DFT results

Crystal  Symmetry  Case  Functional  Result
trigonal VBaNaF6  P312, #149  -0.5% isotropic strain within the (0001) plane  rSCAN  maximum site-projected spin moment 1.821 μ_B
Li2MnCl4  I-42m  spins up-up-down  r2SCAN meta-GGA  maximum site-projected spin moment 4.278 μ_B; relative total energy (ferromagnetic start = 0) -0.123 meV per Mn atom